At the r2SCAN meta-GGA level, YMn₇O₁₂ (Im3̄, cubic) shows a volume of 10 Å³ per atom.
According to r2SCAN meta-GGA, LiAlSi₄O₁₀ (P2, monoclinic) has a formation energy of -3.0 eV per atom. Measurements on LiAlSi4O10 (petalite) find a formation enthalpy of -4886.5 kJ/mol (298.15 K).